{"formula": "ditantalum silicide (Ta2Si)", "sg": "I4/mcm", "case": "(110) plane strained biaxially by +2.4%", "xc": "optB88-vdW", "remark": "without LO-TO splitting", "ω_max(Γ) [1/cm]": 401}
{"formula": "GaBP2", "sg": "R3m", "xc": "optPBE-vdW", "remark": "without LO-TO splitting", "ω_max(Γ) [1/cm]": 701}
{"formula": "AgPbBr3", "sg": "Pm", "xc": "DFT-HSE06", "calculated minimum vertical band gap [eV]": 3.376}
{"formula": "AlRhH6", "sg": "R-3m", "xc": "DFT-r2SCAN", "E_form [eV per atom]": 0.26}